DFT results

formula; case; functional; remark; result
amorphous ternary oxide containing indium and zinc in a mole ratio of 2 to 1; O atom (bonded to 2 In and 1 Zn at 1.98 to 2.15 Å), defect-free, quenched sample 4; DFT (r2SCAN); "such values missed their lab check; a learned potential made the glass"; "¹⁷O NMR quadrupolar coupling parameter C_Q 3.91 MHz; η (EFG) 0.44"
amorphous ternary oxide containing indium and gallium in a mole ratio of 2 to 1; "O atom (bonded to 3 In and 1 Ga; 2.43 Å from the defect) at an O vacancy holding one H (charge -1; as H on metal; the missing O was bonded to 2 In and 1 Ga; nearest metals Ga at 1.9 Å, In at 2.2 Å, In at 2.3 Å, In at 3.0 Å and In at 3.6 Å)"; DFT (r2SCAN); "such values missed their lab check; a learned potential made the glass; it may ionize in a larger cell; metals trap two of the electrons, and in HSE06 such forms are almost never as stable as charge +1; includes a lasting rearrangement of the glass"; "¹⁷O NMR quadrupolar coupling parameter C_Q -1.82 MHz; η (EFG) 0.68"
In-Ga-Zn oxide (amorphous, 2:1:1 metal atomic ratio); "O atom (bonded to 1 In and 2 Ga; 3.99 Å from the defect) at an O vacancy (charge +2; the missing O was bonded to 1 In, 2 Ga and 1 Zn; nearest metals In at 1.9 Å, Ga at 2.2 Å, Zn at 2.2 Å, Ga at 2.3 Å and Zn at 2.9 Å)"; DFT (r2SCAN); "such values missed their lab check; a learned potential made the glass"; "¹⁷O NMR quadrupolar coupling parameter C_Q 6.93 MHz; η (EFG) 0.17"
amorphous In-Ga-Zn oxide (In:Ga:Zn = 2:1:2); O atom (bonded to 1 In, 1 Ga and 2 Zn at 1.83 to 2.32 Å), defect-free, quenched sample 7; HSE06 on r²SCAN geometries; "such values missed their lab check; a learned potential made the glass"; ¹⁷O NMR quadrupolar coupling parameter C_Q -4.07 MHz
amorphous In-Zn oxide (In:Zn = 5:1); O atom (bonded to 3 In and 1 Zn at 2.01 to 2.50 Å), defect-free, quenched sample 7; DFT (r2SCAN); "such values missed their lab check; a learned potential made the glass"; "¹⁷O NMR quadrupolar coupling parameter C_Q 2.83 MHz; η (EFG) 0.75"
amorphous In-Ga-Zn oxide (In:Ga:Zn = 2:3:1); O atom (bonded to 1 In and 2 Ga at 1.83 to 2.10 Å), defect-free, quenched sample 4; HSE06 on r²SCAN geometries; "such values missed their lab check; a learned potential made the glass"; ¹⁷O NMR quadrupolar coupling parameter C_Q 5.88 MHz
amorphous ternary oxide containing gallium and zinc in a mole ratio of 1 to 5; O atom (bonded to 1 Ga and 2 Zn at 1.80 to 1.95 Å), defect-free, quenched sample 7; DFT (r2SCAN); "such values missed their lab check; a learned potential made the glass"; "¹⁷O NMR quadrupolar coupling parameter C_Q 6.11 MHz; η (EFG) 0.64"
a-InGaZnO4 obtained at a quenching rate of 3 K ps⁻¹; "O atom (bonded to 1 In and 2 Ga; 3.63 Å from the defect) at an O vacancy holding one H (charge -1; as H on metal; the missing O was bonded to 1 In, 1 Ga and 1 Zn; nearest metals Ga at 1.6 Å, In at 1.9 Å, Zn at 1.9 Å, Ga at 3.2 Å and In at 3.5 Å)"; HSE06 on r²SCAN geometries; "such values missed their lab check; a learned potential made the glass; metals trap two of the electrons, and in HSE06 such forms are almost never as stable as charge +1; includes a lasting rearrangement of the glass"; ¹⁷O NMR quadrupolar coupling parameter C_Q 5.95 MHz